{"compound": "triclinic In2SnTe3S2", "space_group": "P1", "method": "B1WC", "remark": "doubtful: it includes the strain energy of another functional's geometry", "In2SnS5–In2SnTe5 mixing energy (P1 endmembers as reference) [meV atom⁻¹]": 30.05}